Simulation summary

a C vacancy near the interface of SiO2 on 4H-SiC(1-100), 5.6 Å into the 4H-SiC from interface 1, at a site bonded to 4 Si by r2SCAN (remark: one site in one model; a metastable level in HSE06; the same calculation in HSE06 missed its lab check) => trap energy E_T − E_V for the 0/-1 transition, with E_V of 4H-SiC 2.20 eV